Within DFT (r2SCAN), C15 ZrZn2 (space group Fd-3m) (remark: doubtful) is found to have a mean density of states in a window of roughly ±0.4 eV centred on EF of 0.921 states/eV per atom.

Within DFT (LDA), the P_Te defect in 1T-titanium ditelluride (1 in 18) is found to have a mean density of states in a window of roughly ±0.4 eV centred on EF of 0.455 states/eV per atom.

V3S4 (space group P63/m) was studied in DFT (r2SCAN), where its mean density of states in a window of roughly ±0.4 eV centred on EF equals 0.495 states/eV per atom.

MgCu2-type SrAl2 (space group Fd-3m) was studied in vdW-DF-cx (remark: doubtful: the average over energy may be far from the value at the Fermi level itself, and can even change the other way), where its mean density of states in a window of roughly ±0.4 eV centred on EF equals 0.552 states/eV per atom.

Within DFT-PBE, LaAu2 (space group Imma) is found to have a mean density of states in a window of roughly ±0.4 eV centred on EF of 0.729 states/eV per atom.

A neutral N interstitial in ThGa (space group Pnma) (32-atom cell) was studied in DFT-PBEsol, where its mean density of states in a window of roughly ±0.4 eV centred on EF equals 0.821 states/eV per atom.

The neutral v_La defect in LaCu2In (space group Fm-3m) (32-atom cell) was studied in DFT (r2SCAN), where its mean density of states in a window of roughly ±0.4 eV centred on EF equals 0.475 states/eV per atom.

TiVO4 (space group I-4m2) was studied in DFT-PBE, where its mean density of states in a window of roughly ±0.4 eV centred on EF equals 0.450 states/eV per atom, its spin polarization near EF equals 91.71 % and its largest local magnetic moment (spin contribution) equals 0.976 μ_B.

Within DFT-PBEsol, WCu (space group P4/nmm) is found to have a mean density of states in a window of roughly ±0.4 eV centred on EF of 0.656 states/eV per atom.

TaSnSe4 (space group P-3m1) was studied in r2SCAN+rVV10, where its mean density of states in a window of roughly ±0.4 eV centred on EF equals 0.288 states/eV per atom.

Within DFT-PBEsol, Ta3Mo2WN6 (space group P3) (remark: doubtful: the average over energy may be far from the value at the Fermi level itself, and can even change the other way) is found to have a mean density of states in a window of roughly ±0.4 eV centred on EF of 0.471 states/eV per atom.

Within DFT-PBEsol, a sheet of TaV2S6 is found to have a mean density of states in a window of roughly ±0.4 eV centred on EF of 0.619 states/eV per atom, a spin polarization near EF of -3.86 % and a largest local magnetic moment (spin contribution) of 0.496 μ_B.

The Al_Sn defect (next to 3 Ge and 1 Sn) in Sn3Ge2Si (space group P3m1) (1 in 12) was studied in vdW-DF-cx, where its mean density of states in a window of roughly ±0.4 eV centred on EF equals 0.140 states/eV per atom.

The neutral v_Mo defect in TaMoS3Se (space group P3m1) (24-atom cell) was studied in PBE+D3(BJ), where its mean density of states in a window of roughly ±0.4 eV centred on EF equals 0.629 states/eV per atom.

Within optB88-vdW, the Bi_Se defect (next to 1 Sn and 2 Ti) in TiSnSe4 (space group P2/m) (1 in 16) is found to have a mean density of states in a window of roughly ±0.4 eV centred on EF of 0.292 states/eV per atom.

The Co_Fe defect in LaFe4Sb12 (space group Im-3) (25% Co) was studied in DFT-PBEsol (remark: doubtful: the average over energy may be far from the value at the Fermi level itself, and can even change the other way), where its mean density of states in a window of roughly ±0.4 eV centred on EF equals 0.157 states/eV per atom.

The Fe_Rh defect (12-fold site) in Rh3Si2 (space group P-3m1) (1 in 18) was studied in DFT-PBEsol, where its mean density of states in a window of roughly ±0.4 eV centred on EF equals 0.283 states/eV per atom, its spin polarization near EF equals -16.58 %, its total spin moment per cell equals 1.239 μ_B and its largest local magnetic moment (spin contribution) equals 1.214 μ_B.

Within AM05, Ti3MoSi8 (space group C2) is found to have a mean density of states in a window of roughly ±0.4 eV centred on EF of 0.427 states/eV per atom.

Within DFT-PBEsol, Hf substituting for Pa in Pa3Sb4 (space group I-43d) (1 in 12) is found to have a mean density of states in a window of roughly ±0.4 eV centred on EF of 2.032 states/eV per atom.

Within DFT-PBE, TiNiSi2 (space group P4/mmm) is found to have a mean density of states in a window of roughly ±0.4 eV centred on EF of 0.507 states/eV per atom.

The B_C defect (next to 6 Mo) in NbMo3C2N2 (space group P3m1) (1 in 8) was studied in DFT-PBEsol, where its mean density of states in a window of roughly ±0.4 eV centred on EF equals 0.308 states/eV per atom.

A neutral O vacancy (4-fold site) in Bi2RuFeO6 (space group R3) (30-atom cell) was studied in DFT-PBE (remark: not the ground state; doubtful), where its mean density of states in a window of roughly ±0.4 eV centred on EF equals 0.579 states/eV per atom, its spin polarization near EF equals 11.32 %, its total spin moment per cell equals 10.25 μ_B and its largest local magnetic moment (spin contribution) equals 3.452 μ_B.

The Mo_Co defect in Cr3Co3Ir2 (space group P-6m2) (1 in 9) was studied in DFT-PBE (remark: doubtful: the average over energy may be far from the value at the Fermi level itself, and can even change the other way), where its mean density of states in a window of roughly ±0.4 eV centred on EF equals 1.089 states/eV per atom.

TaW2Si6 (space group Fmmm) was studied in LAK, where its mean density of states in a window of roughly ±0.4 eV centred on EF equals 0.227 states/eV per atom.

The neutral Va_V defect in CrVSe2Te2 (space group P-6m2) (24-atom cell) was studied in DFT (LDA) (remark: doubtful), where its mean density of states in a window of roughly ±0.4 eV centred on EF equals 0.583 states/eV per atom.

Vanadium substituting for molybdenum (site 1 of 3) in Mo5B6 (space group Cmmm) (10% V) was studied in DFT-PBE, where its mean density of states in a window of roughly ±0.4 eV centred on EF equals 0.411 states/eV per atom.

θ-CuGa2 was studied in DFT (LDA), where its mean density of states in a window of roughly ±0.4 eV centred on EF equals 0.239 states/eV per atom.

Within DFT-PBEsol, the Ge_Ga defect in copper gallium sulfide (CuGaS2) (space group Pmn2_1) (25% Ge) (remark: doubtful) is found to have a mean density of states in a window of roughly ±0.4 eV centred on EF of 0.209 states/eV per atom.

The neutral H_i defect in HfZr2CN2 (space group P3m1) (24-atom cell) was studied in DFT (r2SCAN), where its mean density of states in a window of roughly ±0.4 eV centred on EF equals 0.279 states/eV per atom.

The neutral Nb_Ge defect in A15 niobium-germanium (32-atom cell) was studied in DFT (r2SCAN), where its mean density of states in a window of roughly ±0.4 eV centred on EF equals 0.870 states/eV per atom.

RhCoAl2 (space group P4/mmm) was studied in DFT-PBE, where its mean density of states in a window of roughly ±0.4 eV centred on EF equals 0.354 states/eV per atom, its spin polarization near EF equals 18.81 % and its largest local magnetic moment (spin contribution) equals 0.330 μ_B.

Within DFT-PBE, the P_Si defect in Sn7Si (space group P-43m) (1 in 4) is found to have a mean density of states in a window of roughly ±0.4 eV centred on EF of 0.125 states/eV per atom.